With PBEsol+SOC, we obtain for CrFe2Ni5 [I4/mmm, No. 139] (remark: doubtful) a mean density of states in a window of roughly ±0.2 eV centred on EF of 0.913 states/eV per atom, a highest spin moment of any atom of 2.544 μ_B and a largest orbital moment magnitude on any atom of 0.058 μ_B. With r²SCAN, we obtain for Zn2TeSO8 [P-4m2, No. 115] a V/N of 22.6 Å³ per atom. Calculations on Ba3V2O8 [R-3m] (-1% biaxial strain in the (0001) plane) with r²SCAN yield a me* of 2.17 m_e. With PBEsol+D3(BJ), we obtain for C3S2 [Cmce] (+4.5% shear strain between [100] and [010]) a calculated electronic band gap of 2.11 eV. Calculations on CI3F3Si [C2/m, No. 12] (at a pressure of 3 GPa) with DD-RSH-CAM yield a calculated smallest direct gap of 4.837 eV. Calculations on Ti3VSiC2 [Cmcm, No. 63] with PET-MAD-S 1.6 (machine-learned potential) yield a lowest optical phonon frequency at Γ (imaginary shown as negative) of 148.6 cm⁻¹. Calculations on MgSn3 [Pm-3m, No. 221] with LDA yield a lowest optical phonon frequency at Γ (imaginary shown as negative) of 35.80 cm⁻¹. Calculations on Ag3HfF7 [Cm, No. 8] with SevenNet-l3i5 (machine-learned potential) yield a V/N of 16.0 Å³ per atom. Calculations on Ag2ZrSe3 [Cmc2_1, No. 36] with GGA-PBEsol yield a density ρ of 6.002 g cm⁻³, a mean NN distance of 2.521 angstrom, an a-axis length of 11.79 angstrom, a lattice parameter b of 7.228 angstrom, a unit-cell parameter c of 7.062 angstrom and an avg. NN distance at the Zr site (4 neighbors) of 2.544 angstrom. Calculations on ZnHg3Se2Te2 [Cmm2, No. 35] with r²SCAN yield a ΔHf of -0.32 eV per atom. Calculations on Mg5Zn [Amm2, No. 38] ((100) plane strained biaxially by +2%) with LDA yield a mean density of states in a window of roughly ±0.2 eV centred on EF of 0.354 states/eV per atom. Calculations on NdOAt [P4/nmm] with rVV10+SOC yield a calculated electronic band gap of 0.00 eV. Calculations on La4IrRh3Au2 [Cm, No. 8] (+0.75% uniaxial strain parallel to [100]) with r2SCAN+SOC yield a mean density of states in a window of roughly ±0.2 eV centred on EF of 0.613 states/eV per atom. With PBEsol+SOC, we obtain for YRu2Hg3 [P6/mmm] (on the lattice of YRu2Zn3) a mean density of states in a window of roughly ±0.2 eV centred on EF of 1.028 states/eV per atom, a highest spin moment of any atom of 0.357 μ_B and a largest orbital moment magnitude on any atom of 0.040 μ_B. With SevenNet-l3i5 (machine-learned potential), we obtain for Y2NiZn [P4/mmm, No. 123] a stiffness matrix element C44 of 2.37 GPa, a ν (Hill average) of 0.432, a polycrystalline longitudinal elastic wave velocity vl of 3.684 km/s, a S-wave velocity of the polycrystalline material of 1.274 km/s and a ΘD (elastic) of 155.8 K. Calculations on Pd6CoSi7 [P4/mmm, No. 123] with HSE yield a V/N of 13.4 Å³ per atom.